DFT results

Formula  Space group  System  Functional  Remark  Mean density of states in a window of roughly ±0.4 eV centred on E$_{F}$ [states/eV per atom]
Zr4C3N  Pm-3m  -  rev-vdW-DF2  doubtful  0.206
Al3Ni2  R-3m  Pd substituting for Ni, 7.14% Pd  DFT-PBE  -  0.694